First-principles data

crystal  symmetry  theory  result
BaCaSn3  P42/mmc  r2SCAN  interband ε2 (0.5 eV) 29; interband ε2 (0.75 eV) 22; interband ε2 (1 eV) 22; interband ε2 (1.25 eV) 25; interband ε2 (1.5 eV) 25; interband ε2 (2 eV) 15
Sc-Zr-Pt-Zn compound ScZrPt2Zn2  #164  r2SCAN  interband ε2 (3 eV) 13; interband ε2 (5 eV) 7.3
Mg2Pd3Pt  Cmmm  r2SCAN  interband ε2 (0.5 eV) 50; interband ε2 (0.75 eV) 41; interband ε2 (1 eV) 36; interband ε2 (1.25 eV) 24; interband ε2 (1.5 eV) 23; interband ε2 (2 eV) 19
Ti2CP  #194  r2SCAN  interband ε2 (3 eV) 16; interband ε2 (5 eV) 11
Mg-Zr-Ir-Pd compound MgZrIrPd  #216  r2SCAN  interband ε2 (0.5 eV) 48; interband ε2 (0.75 eV) 46; interband ε2 (1 eV) 38; interband ε2 (1.25 eV) 28; interband ε2 (1.5 eV) 13; interband ε2 (2 eV) 9.1
La-Pd-Cu compound La2PdCu3  #25  r2SCAN  interband ε2 (0.5 eV) 49; interband ε2 (0.75 eV) 46; interband ε2 (1 eV) 41; interband ε2 (1.25 eV) 32; interband ε2 (1.5 eV) 19; interband ε2 (2 eV) 8.4
PtAsS  #198  r2SCAN  interband ε2 (3 eV) 13; interband ε2 (5 eV) 11
Hf2InN (hafnium indium nitride)  #166  r2SCAN  interband ε2 (0.5 eV) 27; interband ε2 (0.75 eV) 23; interband ε2 (1 eV) 27; interband ε2 (1.25 eV) 26; interband ε2 (1.5 eV) 25; interband ε2 (2 eV) 24
AuSn5Se4 (gold tin selenide)  #139  r2SCAN+rVV10  interband ε2 (0.5 eV) 23; interband ε2 (0.75 eV) 26; interband ε2 (1 eV) 28; interband ε2 (1.25 eV) 31; interband ε2 (1.5 eV) 33; interband ε2 (2 eV) 32
Sc6CoP2 (scandium cobalt phosphide)  #189  r2SCAN  interband ε2 (3 eV) 9.5; interband ε2 (5 eV) 8.5
Sr-Mg-In compound SrMgIn6  #38  r2SCAN  interband ε2 (3 eV) 8.4; interband ε2 (5 eV) 3.0
CaIr3B2 (calcium iridium boride)  #191  r2SCAN  interband ε2 (3 eV) 14; interband ε2 (5 eV) 9.3
Cu2GeTe2S  Imm2  r2SCAN  interband ε2 (0.5 eV) 24; interband ε2 (0.75 eV) 16; interband ε2 (1 eV) 11; interband ε2 (1.25 eV) 10; interband ε2 (1.5 eV) 9.3; interband ε2 (2 eV) 5.1
Li-Ag-Sn compound Li17Ag3Sn6  #157  r2SCAN  interband ε2 (0.5 eV) 16; interband ε2 (0.75 eV) 10; interband ε2 (1 eV) 4.6; interband ε2 (1.25 eV) 5.0; interband ε2 (1.5 eV) 6.6; interband ε2 (2 eV) 12
Ir2HfSi (iridium hafnium silicide)  #63  r2SCAN  interband ε2 (0.5 eV) 57; interband ε2 (0.75 eV) 38; interband ε2 (1 eV) 33; interband ε2 (1.25 eV) 25; interband ε2 (1.5 eV) 19; interband ε2 (2 eV) 16
Pd-Zr-Ga compound Pd2ZrGa  #225  r2SCAN  interband ε2 (0.5 eV) 43; interband ε2 (0.75 eV) 44; interband ε2 (1 eV) 41; interband ε2 (1.25 eV) 21; interband ε2 (1.5 eV) 13; interband ε2 (2 eV) 9.6
Li-Ag-Al compound Li2AgAl2  #166  r2SCAN  interband ε2 (3 eV) 17; interband ε2 (5 eV) 3.5
Zr4SiC2S  #187  r2SCAN  interband ε2 (3 eV) 11; interband ε2 (5 eV) 8.1
Ni-Ir-Sn compound Ni2IrSn4  #12  r2SCAN  interband ε2 (3 eV) 16; interband ε2 (5 eV) 10
Hf2Ti3C4 (hafnium titanium carbide)  #12  r2SCAN  interband ε2 (0.5 eV) 16; interband ε2 (0.75 eV) 15; interband ε2 (1 eV) 20; interband ε2 (1.25 eV) 22; interband ε2 (1.5 eV) 19; interband ε2 (2 eV) 15
Sc-Ir-Pd compound Sc8IrPd2  #12  r2SCAN  interband ε2 (0.5 eV) 52; interband ε2 (0.75 eV) 37; interband ε2 (1 eV) 27; interband ε2 (1.25 eV) 25; interband ε2 (1.5 eV) 22; interband ε2 (2 eV) 16
ordered La3SiTe1.5Se0.5  #12  r2SCAN+rVV10  interband ε2 (3 eV) 7.5; interband ε2 (5 eV) 8.8
Mg-Ag-In compound Mg3Ag4In2  #164  r2SCAN  interband ε2 (0.5 eV) 38; interband ε2 (0.75 eV) 21; interband ε2 (1 eV) 23; interband ε2 (1.25 eV) 20; interband ε2 (1.5 eV) 29; interband ε2 (2 eV) 32
Ca-Mg-Sn compound Ca2MgSn9  #123  r2SCAN  interband ε2 (0.5 eV) 224; interband ε2 (0.75 eV) 177; interband ε2 (1 eV) 82; interband ε2 (1.25 eV) 53; interband ε2 (1.5 eV) 36; interband ε2 (2 eV) 17
Zr-Ga compound ZrGa  #63  r2SCAN  interband ε2 (3 eV) 13; interband ε2 (5 eV) 9.8
Sr-Sc-In compound Sr3ScIn12  #123  r2SCAN  interband ε2 (0.5 eV) 103; interband ε2 (0.75 eV) 76; interband ε2 (1 eV) 56; interband ε2 (1.25 eV) 41; interband ε2 (1.5 eV) 31; interband ε2 (2 eV) 16
zinc monoantimonide  #44  r2SCAN+rVV10  interband ε2 (3 eV) 10; interband ε2 (5 eV) 7.4
CaCu6Sb4 (calcium copper antimonide)  #174  r2SCAN  interband ε2 (3 eV) 17; interband ε2 (5 eV) 7.3
Y3MgC3 (yttrium magnesium carbide)  #51  r2SCAN+rVV10  interband ε2 (3 eV) 8.6; interband ε2 (5 eV) 5.2
Cr-Au compound CrAu8  #139  r2SCAN  interband ε2 (0.5 eV) 110; interband ε2 (0.75 eV) 72; interband ε2 (1 eV) 29; interband ε2 (1.25 eV) 20; interband ε2 (1.5 eV) 15; interband ε2 (2 eV) 8.5
La-Sc-Ga-Al compound LaScGa2Al2  #164  r2SCAN  interband ε2 (0.5 eV) 34; interband ε2 (0.75 eV) 37; interband ε2 (1 eV) 39; interband ε2 (1.25 eV) 33; interband ε2 (1.5 eV) 32; interband ε2 (2 eV) 21
Sc-Ni-Pb compound ScNiPb  #189  r2SCAN  interband ε2 (0.5 eV) 4.1; interband ε2 (0.75 eV) 23; interband ε2 (1 eV) 38; interband ε2 (1.25 eV) 26; interband ε2 (1.5 eV) 29; interband ε2 (2 eV) 20